First-principles data

When ScWN3 (space group R3c, no. 161) is calculated with a fit to the RPA's screening (on r2SCAN's bands), the screening parameter is 1.45 Å⁻¹.
When Li2TaNbO4 (space group Pmma) is calculated with a fit to the RPA's screening (on r2SCAN's bands), the screening parameter is 1.41 Å⁻¹.
When Sr3Al2P4 (space group C2/c) is calculated with a fit to the RPA's screening (on r2SCAN's bands), the screening parameter is 1.21 Å⁻¹.
When LaMg2TaN4 (space group I-42m, no. 121) is calculated with a fit to the RPA's screening (on r2SCAN's bands), the screening parameter is 1.36 Å⁻¹.
We ran a fit to the RPA's screening (on r2SCAN's bands) on Rb3Ca2VMo2O12 (space group Cc, no. 9) and found that its screening parameter is 1.33 Å⁻¹.
When Al2S3 (aluminum sulfide) (space group Imm2, no. 44) is calculated with a fit to the RPA's screening (on r2SCAN's bands), the screening parameter is 1.23 Å⁻¹.
We ran a fit to the RPA's screening (on r2SCAN's bands) on Ba7Cd2Zn4Hf4O21 (space group I-4m2, no. 119) and found that its screening parameter is 1.37 Å⁻¹.
We ran a fit to the RPA's screening (on r2SCAN's bands) on Sr3HgHf2Zr2O12 (space group R-3, no. 148) and found that its screening parameter is 1.39 Å⁻¹.
We ran a fit to the RPA's screening (on r2SCAN's bands) on Zn2AsN3 (space group Cmc21, no. 36) and found that its screening parameter is 1.43 Å⁻¹.
We ran a fit to the RPA's screening (on r2SCAN's bands) on NH4In4I5 (space group Cmm2) and found that its screening parameter is 1.12 Å⁻¹.
When YWN3 (space group R3c, no. 161) is calculated with a fit to the RPA's screening (on r2SCAN's bands), the screening parameter is 1.45 Å⁻¹.
We ran a fit to the RPA's screening (on r2SCAN's bands) on PbGa2Te4 (space group I422, no. 97) and found that its screening parameter is 1.15 Å⁻¹.
When TiSn3O8 (space group Immm, no. 71) is calculated with a fit to the RPA's screening (on r2SCAN's bands), the screening parameter is 1.43 Å⁻¹.
When Li2MgSe2 (space group P3m1, no. 156) is calculated with a fit to the RPA's screening (on r2SCAN's bands), the screening parameter is 1.16 Å⁻¹.
We ran a fit to the RPA's screening (on r2SCAN's bands) on ZnBe2Se3 (space group I-4m2, no. 119) and found that its screening parameter is 1.26 Å⁻¹.
When 2H-molybdenum diselenide (space group P63/mmc, no. 194) is calculated with a fit to the RPA's screening (on r2SCAN's bands), the screening parameter is 1.34 Å⁻¹.
We ran a fit to the RPA's screening (on r2SCAN's bands) on AgCdBS3 (space group Cc) and found that its screening parameter is 1.30 Å⁻¹.
We ran a fit to the RPA's screening (on r2SCAN's bands) on ZnB4S7 (space group C2, no. 5) and found that its screening parameter is 1.36 Å⁻¹.
We ran a fit to the RPA's screening (on r2SCAN's bands) on LiCaCuSiS4 (space group P31, no. 144) and found that its screening parameter is 1.26 Å⁻¹.
We ran a fit to the RPA's screening (on r2SCAN's bands) on Pb2ZrTiO6 (space group I4mm) and found that its screening parameter is 1.38 Å⁻¹.
We ran a fit to the RPA's screening (on r2SCAN's bands) on MgMoTeO6 (magnesium telluromolybdate) (space group P21212, no. 18) and found that its screening parameter is 1.36 Å⁻¹.
When Ba2MoO5 (space group Pna21, no. 33) is calculated with a fit to the RPA's screening (on r2SCAN's bands), the screening parameter is 1.39 Å⁻¹.
When ZrTiNb2O6N2 (space group P-1, no. 2) is calculated with a fit to the RPA's screening (on r2SCAN's bands), the screening parameter is 1.33 Å⁻¹.
We ran a fit to the RPA's screening (on r2SCAN's bands) on MgGaAlO4 (space group Imma, no. 74) and found that its screening parameter is 1.47 Å⁻¹.
We ran a fit to the RPA's screening (on r2SCAN's bands) on As2TeSe2 (space group R-3m, no. 166) and found that its screening parameter is 1.22 Å⁻¹.
We ran a fit to the RPA's screening (on r2SCAN's bands) on ordered W0.75Mo0.25S2 (space group P-6m2, no. 187) and found that its screening parameter is 1.37 Å⁻¹.
When LiVO3 (space group R3c) is calculated with a fit to the RPA's screening (on r2SCAN's bands), the screening parameter is 1.41 Å⁻¹.
We ran a fit to the RPA's screening (on r2SCAN's bands) on GaBO3 (gallium borate) (space group P21, no. 4) and found that its screening parameter is 1.45 Å⁻¹.
We ran a fit to the RPA's screening (on r2SCAN's bands) on Al4ZrCN4 (space group R3m, no. 160) and found that its screening parameter is 1.37 Å⁻¹.
When β-copper aluminum oxide is calculated with a fit to the RPA's screening (on r2SCAN's bands), the screening parameter is 1.38 Å⁻¹.
When Zn3Se2Cl2 (space group P-4m2) is calculated with a fit to the RPA's screening (on r2SCAN's bands), the screening parameter is 1.19 Å⁻¹.
We ran a fit to the RPA's screening (on r2SCAN's bands) on BeGaAsTe (space group Pmn21, no. 31) and found that its screening parameter is 1.20 Å⁻¹.